DFT results

Formula; Space group; Case; Theory; Result; observed
PtPdSi2; P2_1/m, monoclinic; (010) surface plane, 3.6 Å film; DFT (PBE); density of states within about 0.2 eV of the Fermi energy 0.643 states/eV per atom; -
sudburyite (palladium monoantimonide); -; -; DFT (PBEsol); "a-axis length 4.087 Å; lattice parameter c 5.573 Å; mass density 9.398 g/cc; mean NN distance 2.740 Å; closest atom–atom distance 2.740 Å"; a = 4.078, c = 5.592 Å (B8_1 (NiAs type)), density = 9.37 g/cm³ (sudburyite, directly measured)
InAlO3; R3c, rhombohedral; -; HSE06@PBE; "calculated max. energy gap near EF 4.035 eV; calculated HOMO-LUMO gap 4.035 eV"; -
SrCaTiSnO6; Pmmm, orthorhombic; -; BLYP; average volume per atom 13.4 Å3/atom; -